First-principles data

With DFT-PBEsol, we obtain for TiAl3-type VPt3 (spin-polarized, FM) a DOS within ~0.4 eV of E_F of 0.950 states/eV per atom, a spin polarization ratio near the Fermi energy of 17.29 % and a largest on-site spin moment of 0.506 μB. As measured, VPt3 (phase not stated) has an ordered moment of 1 μB (for V, 1.7 K, atomically ordered).
Calculations on MnFe5Al6 (space group P4/mmm) (+3.38% shear, axes [110] and [001]) with LAK yield a DOS within ~0.4 eV of E_F of 0.698 states/eV per atom, a spin polarization ratio near the Fermi energy of -54.62 % and a largest on-site spin moment of 3.198 μB.
With DFT-HSE06, we obtain for Ag13In3 (space group Amm2) (+1% strain applied along the [100] axis) a DOS within ~0.4 eV of E_F of 0.258 states/eV per atom, an E_strain of 0.355 meV atom⁻¹ and a tension-positive uniaxial stress of 0.316 GPa.
Calculations on HfTa2W8 (space group C2/m) (+1.5% uniaxial strain along [001]) with DFT-r2SCAN yield a DOS within ~0.4 eV of E_F of 0.498 states/eV per atom, an E_strain of 3.292 meV atom⁻¹ and a tension-positive uniaxial stress of 4.275 GPa.
Calculations on Y6AgIn5 (space group Cmmm) (+0.8% uniaxial strain along [001]) with DFT-r2SCAN yield a DOS within ~0.4 eV of E_F of 0.573 states/eV per atom.
With DFT-r2SCAN, we obtain for Ga6AlN3As4 (space group R3m) a DOS within ~0.4 eV of E_F of 0.264 states/eV per atom.
With rVV10, we obtain for CaY3Al8 (space group R3m) a DOS within ~0.4 eV of E_F of 0.543 states/eV per atom.
Calculations on V2Mn3Au (space group P63/mmc) (on the lattice of Nb2Mn3Au) with AM05 yield a DOS within ~0.4 eV of E_F of 1.353 states/eV per atom.
Calculations on Al3SbAs2 (space group P-3m1) (P3m1 atomic arrangement with 17% mixed pairs) with DFT-HSE06 yield a DOS within ~0.4 eV of E_F of 0.243 states/eV per atom.
Calculations on FePd3Pt5 (space group Imm2) (treated as non-magnetic) with DFT-HSE06 yield a DOS within ~0.4 eV of E_F of 0.809 states/eV per atom and an energy relative to the ferromagnetically initialized state of 3629 meV per Fe atom.
With M11-L, we obtain for NbWRu2Ni4Si10 (space group C2) a DOS within ~0.4 eV of E_F of 0.235 states/eV per atom.
With DFT-HSE06, we obtain for Y2NiPdAs2 (space group Pmc21) (+1.6% uniaxial strain along [010]) a DOS within ~0.4 eV of E_F of 0.240 states/eV per atom.
Calculations on LuLa3O (space group Pm-3m) with DFT-r2SCAN yield a DOS within ~0.4 eV of E_F of 0.874 states/eV per atom, a G_H of 30.41 GPa, a Hill-averaged Young's modulus of 77.08 GPa, an elastic stiffness c11 of 85.21 GPa, an elastic stiffness c12 of 40.98 GPa and an elastic stiffness c13 of 40.23 GPa.
Calculations on Ta3PtS4Te4 (space group R3m) with DFT (LDA) yield a DOS within ~0.4 eV of E_F of 0.621 states/eV per atom.
Calculations on Pb8SiC7 (space group P3m1) (P = 2 GPa) with r²SCAN+rVV10 yield a DOS within ~0.4 eV of E_F of 0.301 states/eV per atom.
With DFT-PBEsol, we obtain for Ni4AgSe8 (space group F-43m) (ε = +2.4% along [111], all other strain components zero) a DOS within ~0.4 eV of E_F of 0.597 states/eV per atom, an E_strain of 3.169 meV atom⁻¹ and a tension-positive uniaxial stress of 2.070 GPa.
Calculations on Mg2Pt9Ni (space group P4/mmm) with HISS yield a DOS within ~0.4 eV of E_F of 0.616 states/eV per atom.
With DFT (LDA), we obtain for ZnIrF6 (space group P-31c) a DOS within ~0.4 eV of E_F of 0.701 states/eV per atom, a spin polarization ratio near the Fermi energy of -38.37 % and a largest on-site spin moment of 0.591 μB.
Calculations on Sn5PbSe8 (space group C2/m) with rVV10 yield a DOS within ~0.4 eV of E_F of 0.508 states/eV per atom.
Calculations on CdSnS2 (space group Pmmm) (on the lattice of SnPbS2) with DFT-PBEsol yield a DOS within ~0.4 eV of E_F of 0.095 states/eV per atom.
With HSE06+D3(BJ), we obtain for TiNbMo2S8 (space group P-6m2) a DOS within ~0.4 eV of E_F of 0.214 states/eV per atom.
With DFT-PBEsol, we obtain for V2WN3 (space group P3) (+2% (0001) biaxial strain, out-of-plane dimension fixed) a DOS within ~0.4 eV of E_F of 0.652 states/eV per atom, an E_strain of 17.31 meV atom⁻¹ and an average in-plane stress (tensile positive) of 13.96 GPa.
Calculations on LuCu6S8 (space group Fm-3m) with SCAN yield a DOS within ~0.4 eV of E_F of 0.348 states/eV per atom.
Calculations on Al7N2P2Sb3 (space group R3m) with DFT-r2SCAN yield a DOS within ~0.4 eV of E_F of 0.118 states/eV per atom.